Simulation summary

Ca$_\text{i}$ migration in Ca$_{16}$Si$_{17}$N$_{34}$ (F-43m, no. 216) (path: the easiest) was studied in r2SCAN on a learned potential's paths, where its migration barrier equals 1.30 eV.